Task: estimate the r2SCAN+rVV10 result for Fm-3m ZrO2(111) on a P-3m1 SrZn2As2(0001) substrate.
Answer: work of separation 0.681 J/m², shortest distance across 2.01 Å and interface dipole -0.875 eV

Task: estimate the r2SCAN+rVV10 with HSE06 band edges result for I-42d CaGeN2(110) with a Pnma Ru2Si(100) overlayer, fit 2 (remark: this method failed a lab check: a barrier's change between two metals on one substrate).
Answer: electron barrier 2.19 eV and hole barrier 1.82 eV

Q: What does r2SCAN+rVV10 give for P42/mmc PtS(001) on a R-3c Al2O3(01-12) substrate, fit 3?
A: The work of separation is 0.518 J/m², the shortest distance across is 2.51 Å and the interface dipole is -0.480 eV.

Task: estimate the r2SCAN+rVV10 with HSE06 band edges result for P6/mmm YSi2(11-20) on I4/mcm TlInSe2(100) (remark: this method failed a lab check: a barrier's change between two metals on one substrate).
Answer: electron barrier -0.179 eV and hole barrier 1.13 eV

Task: estimate the r2SCAN+rVV10 result for Pm-3m YZn(100) on I-4 Cu2ZnSnSe4(001).
Answer: shortest distance across 2.71 Å and interface dipole -1.83 eV

Q: What does r2SCAN+rVV10 give for Pnma ZrGe(001) on an I4/mmm Ba4Sb2O(001) substrate?
A: The shortest distance across is 3.04 Å and the interface dipole is 0.918 eV.

Q: What does r2SCAN+rVV10 with HSE06 band edges give for R-3m CuInO2(01-12) with a Fm-3m HfN(100) overlayer (remark: this method failed a lab check: a barrier's change between two metals on one substrate)?
A: The electron barrier is -0.225 eV and the hole barrier is 1.91 eV.

Q: What does r2SCAN+rVV10 give for F-43m BN(100) on a R-3m NaErS2(10-14) substrate?
A: The work of separation is 0.949 J/m², the shortest distance across is 1.93 Å and the interface dipole is 0.759 eV.

Q: What does r2SCAN+rVV10 with HSE06 band edges give for I-42d CdSnP2(110) with a P-6m2 MoP(10-10) overlayer (remark: this method failed a lab check: a barrier's change between two metals on one substrate)?
A: The electron barrier is 0.122 eV and the hole barrier is 1.08 eV.

Task: estimate the a dielectric-dependent hybrid + SOC result for an YGaO3/Pb0.5Ca0.5TiO3 heterostructure on LaGaO3(001).
Answer: hole barrier from the first layer into the second -1.69 eV, computed first layer's gap 6.04 eV and computed second layer's gap 2.24 eV

Q: What does r2SCAN+rVV10 give for Fm-3m CeO2(111) on an I4/mmm Bi2O2Se(101) substrate?
A: The work of separation is 0.410 J/m², the shortest distance across is 2.56 Å and the interface dipole is 0.0650 eV.

Q: What does r2SCAN meta-GGA give for Ru3Ga on amorphous Al2O3 (remark: a learned potential made the glass; this method failed a lab check: effective work function on HfO₂)?
A: The effective work function is 4.33 eV.

Q: What does r2SCAN+rVV10 give for Cmcm BaCu4S3(010) on P4/nmm NdOCl(001)?
A: The work of separation is 0.319 J/m², the shortest distance across is 3.08 Å and the interface dipole is -0.162 eV.

Q: What does r2SCAN+rVV10 give for Im-3m Ta(110) on a C2/c SrGeO3(100) substrate, fit 3?
A: The shortest distance across is 2.10 Å and the interface dipole is 2.44 eV.

Task: estimate the r2SCAN+rVV10 result for Fm-3m ZrN(100) on P6/mmm LaZn5(11-21).
Answer: work of separation 1.61 J/m², shortest distance across 2.10 Å and contact potential -1.74 eV

Task: estimate the DD-r2SCANH with spin-orbit coupling result for K5 Na3 Nb5 O24 Ta3 in P1.
Answer: computed band gap 4.2 eV

Task: estimate the r2SCAN+rVV10 result for Im-3m Mo(110) on Fm-3m Cu(111), fit 3.
Answer: work of separation 4.06 J/m², shortest distance across 2.50 Å and contact potential -0.0539 eV

Task: estimate the r2SCAN+rVV10 with HSE06 band edges result for Cmcm V2B3(010) on I4/mmm Ba2ZrS4(101), fit 2 (remark: this method failed a lab check: a barrier's change between two metals on one substrate).
Answer: electron barrier -0.791 eV and hole barrier 2.15 eV

Q: What does r2SCAN+rVV10 with HSE06 band edges give for Fm-3m CaO(100) on Fm-3m CaTe(100)?
A: The valence offset (film less substrate) is -1.86 eV and the conduction offset (film less substrate) is 1.43 eV.

Task: estimate the r2SCAN+rVV10 result for Fm-3m MgSe(100) on a C2/m Y2Si2O7(110) substrate.
Answer: work of separation 0.991 J/m², shortest distance across 1.97 Å and interface dipole 0.443 eV

Task: estimate the r2SCAN+rVV10 result for Pnma Pt2Ge3(001) on a Pm-3m CuAu3(110) substrate.
Answer: work of separation 2.21 J/m², shortest distance across 2.38 Å and contact potential -0.0571 eV

Q: What does HSE06 with r2SCAN's spin-orbit shift give for monolayer PdSe2 stacked on monolayer HfNBr?
A: The computed lower sheet's gap is 2.97 eV and the computed upper sheet's gap is 2.25 eV.

Q: What does r2SCAN+rVV10 give for Pnma MgB4(100) on R-3c GaBO3(10-14)?
A: The work of separation is 1.08 J/m², the shortest distance across is 1.96 Å and the interface dipole is -0.789 eV.

Q: What does r2SCAN+rVV10 give for P63/mmc PtSn(10-10) on a Pm-3m FeCo(110) substrate?
A: The work of separation is 2.80 J/m², the shortest distance across is 2.51 Å and the contact potential is -0.504 eV.

Task: estimate the r2SCAN with HSE06 band edges result for the Au/a-HfSiO4 interface (remark: a learned potential made the glass; doubtful).
Answer: hole barrier 3.78 eV

Task: estimate the r2SCAN+rVV10 result for Pca21 Bi2MoO6(100) on Cmc21 SrBi2Ta2O9(100).
Answer: shortest distance across 1.84 Å and interface dipole -0.444 eV

Q: What does r2SCAN+rVV10 give for Fm-3m HfC(100) on a P-3m1 Ta2C(01-11) substrate?
A: The work of separation is 2.38 J/m², the shortest distance across is 2.24 Å and the contact potential is -0.439 eV.

Q: What does r2SCAN+rVV10 with HSE06 band edges give for a R3m MoS2(0001)/C2/m Y2Si2O7(110) stack?
A: The valence offset (film less substrate) is 2.02 eV and the conduction offset (film less substrate) is -3.19 eV.

Task: estimate the r2SCAN+rVV10 with HSE06 band edges result for Amm2 BaTiO3(010) on P-4m2 AlInP2(112) [zincblende (110)], fit 2.
Answer: valence offset (film less substrate) -3.34 eV and conduction offset (film less substrate) -2.01 eV

Q: What does r2SCAN+rVV10 give for F-43m NdPdBi(100) on I-4 BAsO4(100)?
A: The work of separation is 1.09 J/m², the shortest distance across is 2.32 Å and the interface dipole is -1.72 eV.

Q: What does r2SCAN+rVV10 give for P-62m Pd2Si(10-10) on R-3 CaPdF6(12-32)?
A: The shortest distance across is 1.61 Å and the interface dipole is -1.97 eV.

Q: What does r2SCAN+rVV10 give for Pm-3m MgAu(111) on a R3m ZrCl2(0001) substrate?
A: The shortest distance across is 3.13 Å and the interface dipole is 0.452 eV.